Calculated properties

Compound, Space group, System, Method, Remark, Result
InGaZnO4, "P2/m, No. 10", "magnesium replacing zinc, with its cations ordered, in its lowest form at each charge", HSE06 hybrid DFT, not checked against measurements, "formation energy relative to the unstrained crystal at -1.5% hydrostatic volume strain, defect charge 0 -13 meV; formation energy relative to the unstrained crystal at +1.5% hydrostatic volume strain, defect charge 0 12 meV; change in defect formation energy at -2% biaxial strain in the (001) plane for charge state 0 28 meV; change in defect formation energy at +2% biaxial strain in the (001) plane for charge state 0 -16 meV; ΔE_f (q = 0) at -1% strain under uniaxial stress along [100] 6 meV; ΔE_f (q = 0) at +1% strain under uniaxial stress along [100] -6 meV"
zinc-blende AlAs, F-43m, "Ru on Al's site, charge +1, no free-carrier scattering", HSE06 (partly with r2SCAN force constants) + T-matrix and Boltzmann transport, the same calculation in r2SCAN missed its lab check on dopants that give free carriers; the defect's scattering is probably a little low, defect concentration for a 10% reduction in lattice thermal conductivity at room temperature 5.4e+18 per cm³; defect concentration for a 50% reduction in lattice thermal conductivity at room temperature 7.5e+19 per cm³
rutile MgF2, "P4_2/mnm, No. 136", arsenic replacing magnesium, r2SCAN meta-GGA, this charge state isn't settled, distance between As and its nearest neighbor F in the +3 charge state 1.74 angstrom; As dopant offset from the lattice site at q = +3 0.00 angstrom
an O vacancy in amorphous In-Ga-Zn oxide (In:Ga:Zn = 5:1:6), -, 162-atom sample no. 2, DD-PBE0, a learned potential made the glass; not checked against measurements; corrected for the glass's own relaxation, "long-range migration enthalpy E_m from the ground-state site, q = +2 1.59 eV"
gaseous Bi(SH), -, name: (sulfanyl)bismuth, r2SCAN-D4//ωB97X-D3(BJ), not checked against measurements, vertical ionisation energy (VIE) 7.78 eV; adiabatic IE 7.81 eV; electron affinity (vertical) 1.25 eV; EA_adiab 1.36 eV; vertical detachment energy of the anion 1.36 eV
an O vacancy near the interface of amorphous Al2O3 on amorphous SiO2, -, "5.2 Å into the amorphous Al2O3 from interface 1, at a site bonded to 4 Al", r2SCAN meta-GGA, one site in one model; a nearby site is lower; a lower state of another sort isn't counted; includes a wider rearrangement of the stack; not converged with the cell's size; a lower structure may be missing; the same calculation in HSE06 missed its lab check, "Hubbard U of the defect level, U_eff, with q = +1 as the middle charge state -0.64 eV"
first intermediate in the aqueous cleavage of the B-N bond of B(OH)2-NHB(NH2)2 (a cluster model of boron nitride) by water (helped by H3PO4), -, "3 further explicit waters, etchant at 1 mol/L, associative path; at this point: adduct", ωB97M-V/SMD//B3LYP-D4, -, Wiberg index of the scissile B–N bond to the leaving group 0.62; intrinsic atomic orbital (IAO) charge on the B center 0.89 e; q_IAO(leaving N) -0.73 e
"In-Ga-Zn oxide (amorphous, 3:1:2 metal atomic ratio)", -, "Zn atom (bonded to 4 O; 2.88 Å from the defect) at an O vacancy holding two H (charge +2; as one H on metal and a hydroxyl; the missing O was bonded to 2 In, 1 Ga and 1 Zn; nearest metals In at 2.0 Å, In at 2.2 Å, Ga at 2.2 Å, Zn at 2.9 Å and Ga at 3.4 Å)", r2SCAN meta-GGA, "not checked against measurements; a learned potential made the glass; without the cell's charged background, about 0.2 eV higher per unit of positive charge; with the core hole its sign may differ", initial-state Zn 1s core-level shift (CLS) from the mean Zn binding energy in the defect-free film 0.54 eV; initial-state chemical shift of the Zn 1s XPS binding energy from the same atom's defect-free value 0.48 eV
splitting of chemisorbed SiIN(CH3)2 into adsorbed SiN(CH3)2 and an iodine adatom on Si-terminated MoSi2(112) with the tetragonal structure, -, -, harmonic transition-state theory on optB88-vdW//rev-vdW-DF2, the same calculation in rev-vdW-DF2 missed its lab check on barriers, lg(k_fwd/s⁻¹) at 200 °C 10.8; lg(k_fwd/s⁻¹) at 300 °C 11.0; lg(k_fwd/s⁻¹) at 400 °C 11.2; base-10 logarithm of the per-site reverse rate constant in s⁻¹ at 300 °C and unit coverages 9.6
"hydroxylated monoclinic ZrO2(-111), with 4.5 bridging OH per nm²", -, "Cl atom (in Cl3Si; bonded to Si) of the adsorbed product of the step O-H* + SiCl4 → O-SiCl3* + HCl, coverage 0.75 per nm²", PBEsol ΔSCF on r2SCAN+rVV10 geometries, not checked against measurements; the product may have lower forms, Cl 2p3/2 core-level shift (CLS) from the line of Cl bound to Si in gas-phase SiCl4 -1.69 eV
beta-Si3N4, P63/m, "C on N's site next to C on Si's site, charge 0, spin 1/2, on the N site with 3 Si at a mean 1.73 Å, about Cs symmetry, nucleus: N with 3 Si at 1.73 to 1.74 Å, 2.93 Å from the atom with the most spin, mean of 2 alike", HSE06 hybrid DFT, -, ¹⁴N isotropic hyperfine coupling constant 1.78 MHz; ¹⁴N dipolar HFCC A_dip (A∥ = A_iso + 2A_dip) 0.73 MHz; ¹⁴N quadrupole coupling constant e²qQ/h -2.31 MHz; asymmetry parameter of the electric-field-gradient (EFG) tensor 0.15; ∫(ρ↑ − ρ↓) dV over the atom's Voronoi cell 0.011 electrons; site-projected net spin of s character (PAW sphere) 0.001 electrons
Mo2C, Pbcn, "Ru migration by the interstitial mechanism, axes a < c < b", optB86b-vdW on r2SCAN geometries, "not checked against measurements; a lower, disordered structure isn't counted", "energy barrier for migration parallel to [001] 0.67 eV; E_m (3D) 1.50 eV; solution energy at the highest saddle point, relative to bulk Ru 5.90 eV"
gas-phase reaction Ru(C2H5)Cp(CO)2 → Ru(C2H5)(CO)2 + Cp, -, -, r2SCAN-D4//PBE0-D3(BJ), not checked against measurements, enthalpy change for the reaction at 298 K 356.6 kJ mol⁻¹
interstitial S at the asymmetric 52.2° grain boundary (3 -4 0)/(2 -11 10) (Σ75) in bcc Mo, -, "site ranked 13 of 93 from the most stable by a learned potential, 0.67 solute atoms per nm²", LAK + Landauer transport, the same calculation in r2SCAN missed its lab check on pure metals' clean boundaries, solute-induced increase in specific grain boundary resistance 0.028 fΩ m²; area-specific resistance 1.03 fΩ m²; average reflection probability R for electrons incident from the (3 -4 0) grain 54.2 %; average reflection probability R for electrons incident from the (2 -11 10) grain 53.5 %; specific Landauer conductance (per unit area) 0.5245 ×10¹⁵ S/m²
single SnTe sheet adopting the SnS crystal structure, -, "at -2% strain along the zigzag axis with the other axis held, in a form with no polar shift, on the polar form's lattice", r2SCAN+rVV10, not checked against measurements, total-energy difference E − E(polar) 10.94 meV per 4-atom cell
amorphous Al2O3 with 7.2 OH groups/nm², -, "I atom (bonded to Si; accepting an H bond from O) of intact adsorbed SiH2I2, coverage 0.90 per nm²", r2SCAN ΔSCF on r2SCAN+rVV10 geometries, "its lab check passed, but had no case like this; one small patch, and a learned potential made the glass; the surface is metastable, as it has a lower form; partly dissociated, with a bond stretched by over 18%; a bond of the surface opens", "I 3d5/2 BE (vs. E_vac of the adsorbate-free surface, one-point calibration to experiment) 625.45 eV"
"Ge(100)-(2×1) slab fully Cl-capped at the dimers, one Cl per dimer atom", -, "etch step (*Ge)2GeCl2 + HCl(g) → (*Ge)GeCl3 + *GeH (HCl breaking the Ge-Ge back bond; once the site has reacted with 1 HCl), 1.28 nm² cell", transition-state theory on HSE06-D3(BJ)//r2SCAN+rVV10, r2SCAN+rVV10 missed its lab check on barriers; includes the strain of a crowded layer, log10 of the rate per empty site in s⁻¹ for gas-phase reactant at 1 Torr crossing the barrier at 25 °C -21.6; log10 of the rate per empty site in s⁻¹ for gas-phase reactant at 1 Torr crossing the barrier at 250 °C -11.2; log10 of the rate per empty site in s⁻¹ for gas-phase reactant at 1 Torr crossing the barrier at 600 °C -5.5; log10 of the rate constant (s⁻¹) from the adsorbed state at 25 °C -15.9; log10 of the rate constant (s⁻¹) from the adsorbed state at 250 °C -4.3
near-interface Ga dangling bond with three N back-bonds at Si3N4 on both polar faces of GaN, -, "0.6 Å into the GaN from interface 1, the Ga face, (0001), of GaN against Si3N4, total charge 0, reaction: Ga-H + H′2 → Ga-H′ + HH′", HSE06 hybrid DFT, one path at one site in one model; the H2 is bound to the site; not checked against measurements, "energy of the reaction's starting structure, taking the isolated uncharged passivated site plus H2 in vacuum as zero 0.89 eV; energy of the transition state with respect to a lone neutral passivated site and a free H2 molecule 1.60 eV; E_FS relative to isolated neutral passivated site + H2(g) 1.55 eV"
Ta2Si, "I4/mcm, No. 140", stoichiometric crystal, RPBE + transition-state theory with r2SCAN vibrations, the same calculation in r2SCAN missed its lab check on diffusion in compounds; a lower path may exist, "local Arrhenius slope −k_B ∂ln D/∂(1/T) at 300 °C for net-transport, non-tracer D of whole formula units within the basal plane 6.09 eV; base-10 logarithm of the in-plane (basal) formula-unit diffusion coefficient for net, non-tracer transport, in cm²/s, at 100 °C -80.9; base-10 logarithm of the in-plane (basal) formula-unit diffusion coefficient for net, non-tracer transport, in cm²/s, at 300 °C -52.2; base-10 logarithm of the in-plane (basal) formula-unit diffusion coefficient for net, non-tracer transport, in cm²/s, at 400 °C -44.2"
"stepped silicon (001)-(2×1) surface, rebonded SB edge structure, all other surface sites capped by Cl", -, "reaction Br* + H* → HBr(g) (recombinative desorption) at two neighbouring rebonded atoms at a step's foot (Si-Br and Si-H), 4.73 nm² cell", r2SCAN+rVV10, the saddle may be that of another motion, ΔZPE‡ -0.06 eV
α-cristobalite SiO2(101) slab with 4.9 Si-H terminations per nm² of surface, -, "reaction aniline → NHPh* + H* (by N-H scission, opening one of the surface's Si-O bonds), 1.63 nm² cell", rev-vdW-DF2//r2SCAN+rVV10, not checked against measurements, reaction energy from the separated reactants to the adsorbed products 1.01 eV
monoclinic HfO2 (P21/c) with compensating vacancies on 3.12% of the O sites and 6.25 cat.% Sr successively filling adjacent cation planes perpendicular to the b axis of the polar phase, -, "stress-free, Hf30Sr2O62 cell", r2SCAN+rVV10, not checked against measurements, B_VRH 167 GPa; shear modulus (Voigt–Reuss–Hill average) 88 GPa
a-Ga2O3, -, "Ga atom (bonded to 4 O; 2.57 Å from the defect) at interstitial H (charge -1; as H on metal; nearest metals Ga at 1.6 Å, Ga at 2.4 Å, Ga at 2.6 Å, Ga at 2.9 Å and Ga at 2.9 Å)", HSE06 on r2SCAN geometries, such values missed their lab check; a learned potential made the glass; the structure isn't a minimum in HSE06; usually not the lowest form at this charge, ⁷¹Ga C_Q 22.1 MHz
2×2 Al adatom structure of clean AlN(0001), -, "reaction C3H8(g) → CH(CH3)2* + H* (dissociative adsorption; CH(CH3)2 goes to the Al rest atom and H to the Al adatom) at an adatom and the nearest rest atom (bare Al and bare Al), 1.00 nm² cell", transition-state theory on rev-vdW-DF2//r2SCAN+rVV10, r2SCAN+rVV10 missed its lab check on barriers, "base-10 logarithm of the per-site rate (s⁻¹, per free site) of barrier crossing from the gas at 1 Torr and 1100 °C -0.5; base-10 logarithm of the per-site rate (s⁻¹, per free site) of barrier crossing from the gas at 1 Torr and 1350 °C 0.1; base-10 logarithm of the per-site rate (s⁻¹, per free site) of barrier crossing from the gas at 1 Torr and 1600 °C 0.4"